Task: estimate the RPBE//r²SCAN+rVV10 result for the reaction O-H* + VCl4 → O-VCl3* + HCl (first ligand exchange) on α-cristobalite SiO2(101) with 4.9 single silanols per nm² (1.63 nm² cell) (remark: r2SCAN+rVV10 missed its lab check on barriers).
Answer: transition-state energy relative to the adsorbed state 0.70 eV, E_TS − E(separated reactants) 0.94 eV, activation energy of the reverse reaction starting from the adsorbed products 0.37 eV and max(E_j − E_i) over all states i and later states j of the reaction path, including the desorbed state 0.94 eV